Simulation summary

## ZrTiMoPd (space group F-43m), (110) surface, 6.8 Å film
r2SCAN results
electron work function: 4.32 eV

## Sc3InAl2N6 (space group P2/m), neutral Al-on-Sc antisite (site 1 of 2), 24-atom cell, from the pure elements
LAK results
remark: doubtful: it includes the strain energy of another functional's geometry
energy of formation: 1.43 eV

## tetragonal Cs2GeCl5Br (space group I4mm, No. 107), (100) surface plane, 7.3 Å film
HSE06 results
ionization energy: 7.54 eV

## orthorhombic Ir4Ba3Ge16 (space group Fmmm, No. 69)
PBEsol results
D(E) averaged from about 0.4 eV below to about 0.4 eV above E_F: 0.443 states/eV per atom

## Sr4BiTe2Br (space group I4/mmm), (100) surface, 6.6 Å film
AM05 results
remark: doubtful: it includes the strain energy of another functional's geometry
surface formation energy: 0.31 J m-2

## Ag4Au3, (001) thin film, about 12 Å thick
TM results
electron work function: 4.46 eV

## orthorhombic Cs4Ag2PBi (space group Amm2, No. 38), neutral Bi on the Ag site (Bi(Ag)), 32-atom cell, from the pure elements
PBEsol results
energy of formation: 0.37 eV

## LaPd4Ge2 (space group P42/mnm), (001) surface, 5.9 Å film
r2SCAN results
surface formation energy: 1.37 J m-2